First-principles data

| formula | case | method | remark | initial-state O 1s core-level binding energy shift relative to the O average in the defect-free film [eV] | defect-induced initial-state shift in the O 1s binding energy of the same atom [eV] |
|---|---|---|---|---|---|
| amorphous InGaZnO4 | O atom (bonded to 1 In, 1 Ga and 1 Zn; 3.51 Å from the defect) at interstitial H (charge -1; as a hydroxyl; nearest metals Zn at 2.4 Å, Ga at 2.5 Å, Ga at 2.5 Å, In at 2.7 Å and Zn at 3.2 Å) | r²SCAN | not checked against measurements; a learned potential made the glass; metals trap two of the electrons, and in HSE06 such forms are almost never as stable as charge +1; includes a lasting rearrangement of the glass; without the cell's charged background, about 0.2 eV higher per unit of positive charge; with the core hole its sign may differ | 0.09 | 0.03 |